DFT (PBE) predicts that orthorhombic TiBaO3 (#38) (+2.4% (001) biaxial strain) has a hole mass (harmonic mean over directions) of 1.284 m_e.
r2SCAN+rVV10 gives cubic ordered Hf0.75Ti0.25O2 (#221) a hole mass (harmonic mean over directions) of 0.668 m_e.
DFT (PBE) gives cubic YF3 (#221) (remark: doubtful) a hole mass (harmonic mean over directions) of 4.603 m_e.
r2SCAN meta-GGA gives Sc2LuAlO6 (R3) (remark: doubtful) a hole mass (harmonic mean over directions) of 2.972 m_e.
optB88-vdW predicts that tetragonal ordered BaZr0.5Ti0.5O3 (#123) (under +3.6% shear between [100] and [001]) has a hole mass (harmonic mean over directions) of 1.315 m_e.
r2SCAN meta-GGA predicts that trigonal AgNaCl2 (#156) (remark: doubtful) has a hole mass (harmonic mean over directions) of 1.573 m_e.
r2SCAN meta-GGA gives orthorhombic Sn2ZrPb3O9 (#25) (-0.5% (001) biaxial strain) a hole mass (harmonic mean over directions) of 0.756 m_e, an energy relative to the unstrained cell of 0.573 meV/atom and a mean in-plane stress, positive in tension of -1.310 GPa.
DFT (PBEsol) predicts that BaPbZr2O6 (P4/mmm) (-0.8% uniaxial strain along [001]) (remark: doubtful) has a hole mass (harmonic mean over directions) of 1.496 m_e.